Computed values

r2SCAN meta-GGA gives Sr3AgHClF3 (space group Imm2) a volume of 20 Å³/atom.
r2SCAN, for one domain at 0 K predicts that Rb7BaHfNb7O24 (space group R3m) has a size of the longitudinal piezoelectric coefficient d along c of 9.2 pC/N.
HSE06 hybrid DFT gives SrLaTiTaO4N2 (space group P21) a theoretical least direct gap of 2.80 eV, a theoretical band gap with spin-orbit coupling of 2.66 eV, a density of 7.22 g/cm³ and an energy above competing phases of 27 meV/atom.
a photodiode's simulation (drift-diffusion, with HSE06's gap and AMSET on r2SCAN's bands) predicts that magnesium tin nitride (space group P-4m2) (wavelength: 470, thickness: 500, diameter: 20, bias: 1.2, gap: HSE06, bands: semilocal) has a photodiode bandwidth of 35.15 GHz, a quantum efficiency at 470 nm of 98 %, a bandwidth-efficiency product of 34.34 GHz and a saturation current density of 7953.4 A/cm².
Boltzmann equation in r2SCAN+rVV10 gives ordered CdSb0.5As0.5 (space group Pca2_1) (temperature: 300) a mean lattice thermal conductivity at 300 K by the Boltzmann equation in r2SCAN of 0.95 W/(m K), a lattice thermal conductivity in its worst direction at 300 K by the Boltzmann equation in r2SCAN of 0.84 W/(m K), a ratio of the best direction's lattice thermal conductivity to the worst's at 300 K by the Boltzmann equation in r2SCAN of 1.33, a mean width of the phonons, as a share of their frequency, at 300 K by the Boltzmann equation in r2SCAN of 4.15 % and a share of the lattice thermal conductivity that is tunnelling between modes at 300 K by the Boltzmann equation in r2SCAN of 13.50 %.
DFT (PBEsol) predicts that LiNi2Be (space group Fm-3m) has a formation energy of -0.2 eV/atom.
HSE06 hybrid DFT gives LiTl2CrF6 (space group R-3m) a theoretical band gap of 5.1 eV.
r2SCAN meta-GGA predicts that the (0 1 1) facet of CaRhIr (space group Cmcm) has a surface energy of 1.6 J/m2.
r2SCAN+U predicts that CaCuPt2O6 (space group Cmmm) has a net magnetic moment of 0.0 μB/atom.
phonons alone in r2SCAN, at 300 K gives Hf3Be2C4 (space group R-3m) a mean free path of electrons at 300 K in r2SCAN of 24.3 nm.
r2SCAN meta-GGA gives the (01-18) facet of Tl2InSbSe4 (space group R-3m) an ionization energy of 4.6 eV.
the bands' velocities (r2SCAN, with PBEsol's spin-orbit correction) predicts that WMoAlB2 (space group Cmcm) (spin-orbit: if heavy) has a plasma energy in r2SCAN, with any correction for spin-orbit coupling of 4.79 eV.
HSE06 hybrid DFT gives chalcopyrite-ordered In0.5Ga0.5As a theoretical least direct gap of 0.76 eV, a density of 5.44 g/cm³ and an energy above competing phases of 9 meV/atom. In the lab, In0.5Ga0.5As (alloy, F-43m) shows a band gap of 0.72 eV (polycrystal, 300 K, direct, n = 5e16 to 2.5e18 cm-3, photoconductivity).
r2SCAN meta-GGA predicts that Ge4SiO4Te2Se4 (space group I-4) has a theoretical band gap of 2.1 eV.
r2SCAN+rVV10 gives the (0 2 1) facet of Na2Sn2S3 (space group Cm) a surface energy of 0.5 J/m2.
r2SCAN+U gives FePt3O6 (space group Cmmm) a volume of 11 Å³/atom.
r2SCAN+rVV10 gives the (01-12) surface of KIn2Sb2 (space group R-3m) a work function of 3.2 eV.
HSE06 hybrid DFT gives ordered Hf0.5Ti0.5Ta2O4N2 (space group P2_1) a net magnetic moment of 0.0 μB/atom.
r2SCAN meta-GGA predicts that the (1 1 0) facet of Al2IrO6 (space group P4_2/mnm) has a work function of 6.9 eV.
r2SCAN meta-GGA gives Tb2MgNi6Al9 (space group P6/mmm) (remark: 4f levels left out) a theoretical band gap of 0.0 eV.
r2SCAN+U predicts that Ca2FeOsO6 (space group Cm) has a formation energy of -2.3 eV/atom.
r2SCAN+rVV10 predicts that Ba2PbBiO6 (space group R-3) has a density of 8.16 g/cm³, an energy above competing phases of 2 meV/atom, a cohesive energy of 4.76 eV/atom and a states at Fermi level of 0.09 per eV per atom.
HSE06 hybrid DFT predicts that Be2InGa3Sn2As8 (space group P-4) has a theoretical band gap of 1.2 eV.
r2SCAN meta-GGA gives the (1 0 1) facet of LaSiSb (space group Cmcm) a work function of 3.5 eV.
r2SCAN meta-GGA gives the (11-20) facet of Mo2CrHg3B6P12 (space group P-62m) (treated as non-magnetic) a surface energy of 1.5 J/m2.
r2SCAN+rVV10 gives Si3O6S (space group Cm) a theoretical band gap of 1.4 eV.
PBE0 predicts that LuAG garnet has an electronic permittivity of 3.31, a lowest optical vibration at Γ of 87 cm⁻¹ and a highest vibration at Γ, with the longitudinal shift of 886 cm⁻¹.
r2SCAN meta-GGA gives Fe8Co3Au (space group P4/mmm) a shear modulus of 90 GPa and a Young's modulus of 232 GPa.
HSE06 hybrid DFT gives ordered In1.2Ga0.8Te5 (space group P4/m) a theoretical least direct gap of 1.51 eV and a theoretical band gap with spin-orbit coupling of 1.40 eV.
HSE06+D3 predicts that KInI2 (space group Pnma) has a volume of 40 Å³/atom.
r2SCAN+rVV10 predicts that GaSbHBr (space group P3m1) has a density of 4.21 g/cm³, an energy above competing phases of 100 meV/atom and a cohesive energy of 2.67 eV/atom.
Boltzmann equation in r2SCAN gives pyrite-type nickel diselenide (temperature: 300) a mean width of the phonons, as a share of their frequency, in r2SCAN at 300 K of 0.7 % and a share of the lattice thermal conductivity that is tunnelling between modes at 300 K by the Boltzmann equation in r2SCAN of 2.42 %.